wurtzite InP [P63mc] was studied in PET-OMAD-S+D3(BJ) (machine-learned potential), where its minimum optical phonon frequency ω_min at the Γ point (imaginary modes negative) equals 50.31 cm^-1. Within MACE-MPA-0 (machine-learned potential), KScTi2O6 [No. 25] is found to have a minimum optical phonon frequency ω_min at the Γ point (imaginary modes negative) of -29.47 cm^-1.